orthorhombic ordered Si0.5Sn0.5 [Fmmm], neutral silicon vacancy, 32-atom cell, Sn-rich by HSE (remark: doubtful: it includes the strain energy of another functional's geometry) => energy of formation 1.63 eV
monoclinic V3Mo5N8 [P2/m], neutral vanadium-on-molybdenum antisite defect (site 1 of 4), 32-atom cell, from the pure elements by r²SCAN+rVV10 => energy of formation -1.66 eV
rhombohedral ordered Sn1.5GeSi0.5N4 [R3m], neutral nitrogen vacancy (site 3 of 4), 56-atom cell, from the pure elements by MACE-MPA-0 (machine-learned potential) => energy of formation 1.88 eV
hexagonal LaHCl2 [P63/mmc], neutral lithium interstitial, 32-atom cell, from the pure elements by optB88-vdW => energy of formation 0.14 eV
tetragonal K2Sc2As2O [I4/mmm], neutral oxygen vacancy, 35-atom cell, from the pure elements by r²SCAN+rVV10 => energy of formation 6.84 eV
tetragonal ordered Ba0.5Sr0.5MgSi [P4mm], neutral barium vacancy, 24-atom cell, from the pure elements by PET-OMat-S (machine-learned potential) => energy of formation 2.20 eV
monoclinic ordered In0.5Ga0.5N [Cc], neutral indium vacancy (site 1 of 2), 32-atom cell, from the pure elements by r²SCAN+D3(BJ) => energy of formation 6.23 eV
triclinic ordered Ga0.5Al0.5P0.875As0.125 [P1], neutral hydrogen interstitial, 32-atom cell, from the pure elements by HSE (remark: doubtful: it includes the strain energy of another functional's geometry) => energy of formation 2.17 eV
tetragonal TiPd4Au3 [I4/mmm], neutral gold-on-titanium antisite defect, 32-atom cell, from the pure elements by HSE (remark: doubtful: it includes the strain energy of another functional's geometry) => energy of formation 1.89 eV
Ru2CuAl3 [P4/nmm], neutral C interstitial, 24-atom cell, from the pure elements by PET-OMat-S (machine-learned potential) => energy of formation 2.82 eV
HfGe2 [Cmcm], neutral Hf vacancy, 30-atom cell, Hf-rich by GGA-PBEsol => energy of formation 2.43 eV
tetragonal IrPdNi2Si2 [P4mm], neutral nickel vacancy, 24-atom cell, from the pure elements by HSE (remark: doubtful: it includes the strain energy of another functional's geometry) => energy of formation 1.38 eV
NbOBrI2 [C2], neutral I vacancy (site 1 of 2), 30-atom cell, from the pure elements by GGA-PBEsol (remark: doubtful: it includes the strain energy of another functional's geometry) => energy of formation 1.54 eV
PtPd3Al3Ge [R3], neutral O interstitial, 32-atom cell, from the pure elements by GGA-PBEsol => energy of formation -0.88 eV
tavorite LiCoSO4F, neutral fluorine vacancy, 32-atom cell, from the pure elements by r²SCAN+rVV10 (remark: doubtful: it includes the strain energy of another functional's geometry) => energy of formation 5.75 eV
tetragonal Fe3Si [P4/mmm], neutral iron-on-silicon antisite defect, 32-atom cell, Fe-rich by optPBE-vdW (remark: doubtful: it includes the strain energy of another functional's geometry) => energy of formation 0.29 eV
Ba2Mg4Sn3Sb [P-4m2], neutral Sb-on-Mg antisite (site 1 of 3), 40-atom cell, from the pure elements by GGA-PBEsol (remark: doubtful) => energy of formation 0.92 eV
rhombohedral Y8CTe3S3 [R-3m], neutral tellurium vacancy, 30-atom cell, from the pure elements by r²SCAN => energy of formation 3.73 eV
rhombohedral ordered In0.375Ga0.5Al0.125N [R3m], neutral indium vacancy (site 3 of 3), 48-atom cell, from the pure elements by r²SCAN => energy of formation 5.94 eV
monoclinic ordered In0.375Ga0.125Al0.5N [Pm], neutral nitrogen vacancy (site 1 of 8), 32-atom cell, from the pure elements by GGA-PBEsol => energy of formation 4.33 eV
Ga7PAs6 [R3m], neutral Ga-on-As antisite (site 6 of 6), 42-atom cell, from the pure elements by r²SCAN (remark: doubtful) => energy of formation 2.32 eV
hexagonal Mg2MnNi3 [P63/mmc], neutral manganese vacancy, 36-atom cell, from the pure elements by HSE (remark: doubtful: it includes the strain energy of another functional's geometry) => energy of formation 1.65 eV
cubic UO2 [Fm-3m], neutral uranium vacancy, 24-atom cell, O-rich by GGA-PBEsol => energy of formation -6.25 eV
tetragonal ordered Ga0.125Al0.875P [P-42m], neutral aluminum vacancy (site 2 of 4), 64-atom cell, from the pure elements by r²SCAN+D4 => energy of formation 5.49 eV
tetragonal MgCr5S8 [I-4m2], neutral chromium vacancy (6-fold site), 28-atom cell, from the pure elements by SevenNet-l3i5 (machine-learned potential) => energy of formation 2.79 eV
rhombohedral AgSn2TeSe3 [R-3m], neutral tin-on-tellurium antisite defect, 28-atom cell, from the pure elements by MACE-MPA-0 (machine-learned potential) => energy of formation 0.84 eV
tetragonal Sr3Mg4Y [P4/mmm], neutral strontium-on-yttrium antisite defect, 32-atom cell, from the pure elements by GGA-PBEsol => energy of formation 0.10 eV
SrRuIrO6 [P312], neutral H interstitial, 27-atom cell, from the pure elements by HSE (remark: doubtful: it includes the strain energy of another functional's geometry) => energy of formation -1.17 eV
Ga6AsSb5 [R3], neutral Sb vacancy (site 2 of 3), 24-atom cell, from the pure elements by GGA-PBEsol => energy of formation 2.36 eV
trigonal Na2SrO2 [P-3m1], neutral strontium vacancy, 45-atom cell, from the pure elements by optB88-vdW (remark: doubtful: it includes the strain energy of another functional's geometry) => energy of formation 7.68 eV
tetragonal VCo8 [I4/mmm], neutral cobalt vacancy (next to 11 Co and 1 V), 27-atom cell, V-rich by r²SCAN+rVV10 (remark: doubtful) => energy of formation 1.86 eV
CsNa2H2F [Immm], neutral F vacancy, 30-atom cell, from the pure elements by r²SCAN+D4 => energy of formation 6.37 eV